Computed values

Within r2SCAN+rVV10+SOC, the Hg(In) defect (site 2 of 2) in In4Al3Sb7 (space group Imm2, orthorhombic) (1 of 8 replaced) (remark: doubtful: it includes the strain energy of another functional's geometry) is found to have an energy of substitution of 0.88 eV.